{"formula": "TiMnGe", "sg": "No. 189", "case": "double counting: fixed, bands: pbesol, kelvin: 600", "xc": "PBEsol+DMFT at 600 K with a fixed double counting, paramagnetic", "PM-state E_gap (DMFT) [eV]": 0.0, "long-lived local magnetic moment (DMFT) [Bohr magnetons]": 2.11, "instantaneous on-site magnetic moment m_inst (DMFT) [Bohr magnetons]": 2.77}
{"formula": "MgCoPt2", "sg": "No. 123", "xc": "DFT-PBEsol", "mean atomic volume [Å3/atom]": 14.2}
{"formula": "GaRuO4", "sg": "Cmmm", "xc": "DFT-r2SCAN", "theoretical density [g/cm3]": 6.24, "energy above the lowest-energy combination of other phases [meV atom⁻¹]": 22, "cohesive energy [eV/atom]": 4.87}
{"formula": "Sb2Si3S6", "sg": "No. 217", "xc": "r2SCAN+rVV10", "mean atomic volume [Å3/atom]": 24.1}
{"formula": "RbHg2O2", "sg": "No. 2", "xc": "the RPA on formation and cohesion (on r2SCAN's orbitals)", "compound formation energy from RPA total energies [eV/atom]": -0.70}
{"formula": "YScZrO5", "sg": "No. 36", "xc": "DFT-r2SCAN", "magnetization M [μ_B/atom]": 0.00}
{"formula": "Ir2Au3", "sg": "No. 14", "xc": "DFT-r2SCAN", "formation enthalpy [eV/atom]": 0.04}
{"formula": "BaVSe4", "sg": "P21/c", "xc": "DFT-r2SCAN", "formation enthalpy [eV/atom]": -1.17}